We ran r²SCAN+rVV10 on BaPdBi [P-6m2] and found that its CIE L* is 76, its a* (CIELAB colour) is -9, its CIELAB b* (+ yellow, − blue) is 25 and its CIELAB chroma C* is 27. We ran r²SCAN on cubic Ir3 Sn7 [Im-3m] and found that its CIE L* is 78, its a* (CIELAB colour) is -3, its CIELAB b* (+ yellow, − blue) is -1 and its CIELAB chroma C* is 3. We ran r²SCAN on orthorhombic Hf1 Sb1 Ta2 [Cmcm] and found that its CIE L* is 75, its a* (CIELAB colour) is 2, its CIELAB b* (+ yellow, − blue) is 3 and its CIELAB chroma C* is 4. We ran r²SCAN on Zr4GaC2Bi [P-6m2] and found that its CIE L* is 76, its a* (CIELAB colour) is -3, its CIELAB b* (+ yellow, − blue) is 9 and its CIELAB chroma C* is 10. We ran r²SCAN on orthorhombic Ba1 Ca2 Zn4 [Immm] and found that its CIE L* is 87, its a* (CIELAB colour) is 0.00, its CIELAB b* (+ yellow, − blue) is 6 and its CIELAB chroma C* is 6. When tetragonal Pt2 Ti1 V1 [P4/mmm] is calculated with r²SCAN, the CIE L* is 82, the a* (CIELAB colour) is 1, the CIELAB b* (+ yellow, − blue) is 5 and the CIELAB chroma C* is 5. We ran r²SCAN on tetragonal Ba1 La2 Sr1 [P4mm] and found that its CIE L* is 83, its a* (CIELAB colour) is 1, its CIELAB b* (+ yellow, − blue) is 2 and its CIELAB chroma C* is 2. We ran r²SCAN on LaRhGeSi2 [I4mm] and found that its CIE L* is 77, its a* (CIELAB colour) is 3, its CIELAB b* (+ yellow, − blue) is 1 and its CIELAB chroma C* is 3. When LaCu2Au10 [Fmmm] is calculated with r²SCAN, the CIE L* is 82, the a* (CIELAB colour) is 2, the CIELAB b* (+ yellow, − blue) is 9 and the CIELAB chroma C* is 9. We ran r²SCAN+rVV10 on trigonal copper(II) telluride (CuTe) [P-3m1] and found that its CIE L* is 73, its a* (CIELAB colour) is -2, its CIELAB b* (+ yellow, − blue) is 19 and its CIELAB chroma C* is 19. We ran r²SCAN on orthorhombic Au1 Ni2 Sr2 [Immm] and found that its CIE L* is 76, its a* (CIELAB colour) is 1, its CIELAB b* (+ yellow, − blue) is 0.00 and its CIELAB chroma C* is 1. When MnNi3Ge2 [P63/mmc] is calculated with r²SCAN, the CIE L* is 77, the a* (CIELAB colour) is 2, the CIELAB b* (+ yellow, − blue) is 7 and the CIELAB chroma C* is 8.